crystal	symmetry	system	theory	average lattice thermal conductivity at 300 K (r2SCAN+U) [W/(m K)]	lowest directional κ<sub>L</sub> at 300 K (r2SCAN+U, phonon BTE) [W/(m K)]	r2SCAN+U Boltzmann-transport phonon thermal conductivity anisotropy factor (highest/lowest direction) at T = 300 K	mode-averaged phonon linewidth normalized by frequency at 300 K in r2SCAN with a Hubbard U correction [%]	proportion of κ<sub>lat</sub> due to intermode phonon tunnelling at 300 K (Boltzmann transport, r²SCAN+U) [%]
calcium tungsten oxide (Ca<sub>3</sub>WO<sub>6</sub>)	Pc, monoclinic	temperature: 300	Boltzmann equation in r²SCAN+U	2.28	2.07	1.26	3.7	31.03